When La5MgCo2 (space group Immm) is calculated with r²SCAN, the plasma frequency ωp is 3.05 eV, the r.m.s. Fermi speed is 3.41 ×10⁵ m/s, the figure of merit ρ0λ is 20.1 ×10⁻¹⁶ Ω m², the minimum plasma energy ħω_p is 2.77 eV, the largest principal plasma frequency is 3.42 eV and the product of resistivity and electron mean free path along the most favourable axis is 17.6 ×10⁻¹⁶ Ω m².

When monoclinic Rb5KO3 (space group P2/m, #10) is calculated with r2SCAN+rVV10 shifted to the HSE06 gap, the direct absorption onset at α = 1 μm⁻¹ is 3.51 eV, the calculated absorption onset relative to the band gap is 0.72 eV, the direct absorption onset at α = 10 μm⁻¹ is 3.94 eV, the α_dir(589 nm) is 0.00 per μm and the photovoltaic efficiency limit of a 0.5 μm film from direct optical transitions is 1.0 %.

We ran r²SCAN on tetragonal Ba8Ca3Nb5O24 (space group I4/mmm, #139) and found that its DOS at the Fermi level is 0.24 per eV per atom.

We ran r2SCAN+U on Pb3Fe2(PO4)4 (space group P21/c) and found that its maximum sphere-projected spin moment is 4.07 μ_B and its energy of the lowest competing magnetic order relative to the lowest altermagnetic order is -1.0 meV per magnetic atom.